[Co(C2H4NO2)3]⁻ anion in water, octahedral, quartet, ligand bound by 3 amine N and 3 carboxyl O; ligand, in any protonation state: glycinate | B3LYP-D4/C-PCM with no outer waters | distance from the most positive H to its bonded N atom: 1.021 Å | zero-point energy: 550.0 kJ/mol | CN of Co: 6